Computed values

formula	symmetry	case	method	remark	result
NiAl	Pm-3m	under a constant hydrostatic pressure of 8 GPa, in tension along [100], other stresses relaxed, stress and strain counted from the hydrostatic state	r2SCAN meta-GGA	past the first instability in r2SCAN	strain enthalpy (at 37.5% tensile strain) 314.1 meV/atom
niobium nitride	Fm$\bar{3}$m	uniaxial tension along [111] superimposed on a constant hydrostatic tensile stress of 2 GPa, other stress components relaxed, stress and strain relative to the hydrostatic state	r2SCAN meta-GGA	in r2SCAN the structure is unstable, or nearly so, even before it's strained	strain enthalpy (at 45% tensile strain) 1278.4 meV/atom; strain enthalpy (at 47.5% tensile strain) 1416.1 meV/atom; strain enthalpy (at 50% tensile strain) 1554.7 meV/atom; strain enthalpy (at 52.5% tensile strain) 1693.2 meV/atom; strain enthalpy (at 55% tensile strain) 1831.1 meV/atom; strain enthalpy (at 57.5% tensile strain) 1967.8 meV/atom
boron arsenide	F$\bar{4}$3m	uniaxial tension along [100] superimposed on a constant hydrostatic tensile stress of 2 GPa, other stress components relaxed, stress and strain relative to the hydrostatic state	r2SCAN meta-GGA	-	strain enthalpy (at 1% tensile strain) 1.1 meV/atom; strain enthalpy (at 2.5% tensile strain) 6.9 meV/atom; strain enthalpy (at 5% tensile strain) 27.5 meV/atom; strain enthalpy (at 7.5% tensile strain) 61.1 meV/atom; strain enthalpy (at 10% tensile strain) 107.1 meV/atom; strain enthalpy (at 12.5% tensile strain) 164.6 meV/atom